Calculated properties

## CaCoSb2 [P4/nmm]
PBEsol results
formation energy: -0.49 eV per atom

## Rb3KZn2Pb2 [Pm]
PET-OMAD-S (machine-learned potential) results
formation energy: -0.09 eV per atom

## Ga5N3Se3 [Pmm2]
BEEF-vdW results
formation energy: -0.32 eV per atom

## WMoRuCo5 [P1]
r²SCAN results
formation energy: 0.11 eV per atom